DFT results

## orthorhombic Hf2MnCo2 (Immm)
r2SCAN meta-GGA results
DOS at the Fermi level (SOC included): 0.66 per eV per atom
atomisation energy per atom including spin-orbit effects: 5.16 eV per atom

## monoclinic AuSb2As2 (C2/m)
r2SCAN+rVV10 results
DOS at the Fermi level (SOC included): 0.31 per eV per atom

## tetragonal NpNi2Ge2 (I4/mmm)
r2SCAN meta-GGA results
DOS at the Fermi level (SOC included): 0.75 per eV per atom

## tetragonal Ca2MgSn (P4/mmm)
r2SCAN meta-GGA results
DOS at the Fermi level (SOC included): 0.30 per eV per atom

## Th5AsS4 (Immm)
r2SCAN meta-GGA results
DOS at the Fermi level (SOC included): 0.61 per eV per atom

## orthorhombic LaPt4Al (Cmmm)
r2SCAN meta-GGA results
DOS at the Fermi level (SOC included): 0.29 per eV per atom
atomisation energy per atom including spin-orbit effects: 5.73 eV per atom

## cubic HfIr7 (Fm-3m)
r2SCAN meta-GGA results
DOS at the Fermi level (SOC included): 0.63 per eV per atom
atomisation energy per atom including spin-orbit effects: 6.75 eV per atom

## hexagonal Ta2Fe3Al (P63/mmc)
r2SCAN meta-GGA results
DOS at the Fermi level (SOC included): 0.50 per eV per atom
atomisation energy per atom including spin-orbit effects: 5.65 eV per atom